Calculated properties

otherwise hydrogen-covered (0001) face of 4H-SiC with bilayer steps, reaction SiH2(g) → SiH2* (addition to dangling bonds; the Si atom bridges the two sites) at two neighbouring atoms of a step's edge (bare C and bare C), 2.62 nm² cell / HSE06-D3(BJ)//r2SCAN+rVV10 (remark: r2SCAN+rVV10 missed its lab check on barriers; a lower path may exist; a spin crossing wasn't calculated) / energy barrier measured from the adsorbed state: 0.06 eV / reverse activation barrier E_a(rev): 0.50 eV
W [#229], freestanding NW (wire axis ∥ [111], D = 0.86 nm), 10 atoms per repeat, 300 K, current along the wire / r²SCAN (remark: not checked against measurements) / ballistic conductance at -0.2 eV relative to the Fermi level: 9.12 G₀ / ballistic conductance at -0.1 eV relative to the Fermi level: 9.17 G₀ / ballistic conductance at +0.1 eV relative to the Fermi level: 10.7 G₀ / ballistic conductance at +0.2 eV relative to the Fermi level: 11.6 G₀
gas-phase reaction MnCp2 + HF → MnCpF + CpH / transition-state theory on r2SCAN-D4//PBE0-D3(BJ) (remark: not checked against measurements; the saddle lies below the separated products; a ground state's spin is unsure; the reactants first form a complex; the barrier from the reactants' complex may be much higher) / log10(k′/s⁻¹), with k′ the pseudo-first-order rate constant at 100 Pa co-reactant and 200 °C: 5.0 / log10(k′/s⁻¹), with k′ the pseudo-first-order rate constant at 100 Pa co-reactant and 300 °C: 4.5 / log10(k′/s⁻¹), with k′ the pseudo-first-order rate constant at 100 Pa co-reactant and 400 °C: 4.2
gaseous Ga(NEt2)3, name: tris(diethylamido)gallium / ωB97M-V//ωB97X-D3(BJ) / N 2p character of the orbital vacated on vertical ionization: 76 % / H 1s character of the orbital vacated on vertical ionization: 12 % / C 2p character of the orbital vacated on vertical ionization: 8 % / r_rms (ionized orbital, vertical ionization): 2.1 Å
bare NiAl(110), surface Ni atom (bonded to 6 Al and 3 Ni, and to W of the adsorbate; 0.3 Å below the adsorbate-free surface's top heavy atom) beside intact adsorbed WF6, coverage 1.08 per nm² / r2SCAN ΔSCF on r2SCAN+rVV10 geometries (remark: its lab check passed, but had no case like this; partly dissociated, with a bond stretched by over 18%; may be in another magnetic state; at best metastable, as a reacted form is lower) / nickel 2p3/2 electron binding energy below the Fermi level after calibration against a single experimental peak: 853.02 eV / Ni 2p3/2 binding energy shift relative to the substrate peak: 0.15 eV / Ni 2p3/2 CLS in the initial-state approximation, relative to the substrate peak: 0.46 eV / final-state contribution to the Ni 2p3/2 core-level shift relative to the substrate peak: -0.31 eV
gas-phase dissociative electron attachment e⁻ + HfCp2H → HfCpH⁻ + Cp / r2SCAN-D4//ωB97X-D3(BJ) (remark: not checked against measurements) / thermochemical reaction threshold ΔE(0 K): 4.39 eV
glassy AlN, one He atom / transition-state theory on r2SCAN on r2SCAN+rVV10 geometries (remark: not checked against measurements; a learned potential made the glass; uncertain by an order of magnitude or more; a real film may be far more permeable; in some cells counted from a lower form of the glass) / log₁₀[P/(mol m⁻¹ s⁻¹ Pa⁻¹)] for the dilute gas at 25 °C, 5-cell median: -56.5 / log₁₀[P/(mol m⁻¹ s⁻¹ Pa⁻¹)] for the dilute gas at 200 °C, 5-cell median: -40.6 / log₁₀[P/(mol m⁻¹ s⁻¹ Pa⁻¹)] for the dilute gas at 400 °C, 5-cell median: -32.6
O-O dimer formed by self-trapped holes (peroxide, defect charge +2) in a-InGaZnO₄ at a reduced mass density of 4.75 g/cm³, on atoms within a few Å of an O site at the top of the valence band, originally bonded to Ga at 1.85 Å, Zn at 1.99 Å, In at 2.07 Å / HSE (remark: a learned potential made the glass; not checked against measurements, and a related check on crystals missed; one site in one model) / E_CBM - E(+2/0): 1.89 eV / E(+2/0) - E_VBM: 0.35 eV
non-crystalline In₂O₃, O atom (neighbours In at 2.10 Å (which has 5 O), In at 2.17 Å (5 O), In at 2.27 Å (5 O), In at 2.39 Å (6 O); 2.72 Å from the defect) at an O vacancy (charge 0; the missing O was bonded to 4 In; nearest metals In at 2.0 Å, In at 2.0 Å, In at 2.4 Å, In at 2.7 Å and In at 4.0 Å) / r²SCAN (remark: not checked against measurements; a learned potential made the glass; it may ionize in a larger cell; with the core hole its sign may differ) / initial-state contribution to the O 1s binding energy shift from the average over O atoms in the defect-free film: 0.55 eV / O 1s BE shift (initial state only, same atom, defective minus pristine): 0.27 eV
unsupported ultrathin film of rutile-phase SnO₂ (P42/mnm) consisting of 8 cation planes parallel to (001), bare / r2SCAN+rVV10 (remark: not checked against measurements) / mean interplanar spacing of cation planes 1 and 2 over both film surfaces, indexed from each surface inwards: 1.255 Å / mean interplanar spacing of cation planes 2 and 3 over both film surfaces, indexed from each surface inwards: 1.830 Å / mean interplanar spacing of cation planes 3 and 4 over both film surfaces, indexed from each surface inwards: 1.453 Å / mean interplanar spacing of cation planes 4 and 5 over both film surfaces, indexed from each surface inwards: 1.732 Å
wurtzite Al0.67Sc0.33N with Zn on 18.8% of the cation sites and compensating vacancies on 6.25% of the N sites, stress-free, one quasi-random Al23Sc16Zn9N45 cell / r²SCAN (remark: the same calculation in r2SCAN+rVV10 missed its lab check) / k_t²: 20.6 %
rutile TiO2, (001) film strained 50% of the way to the lattice of SnO2, space group I-4 / HSE06 on r2SCAN+rVV10 geometries (remark: not checked against measurements; its symmetry isn't settled) / calculated band gap: 3.46 eV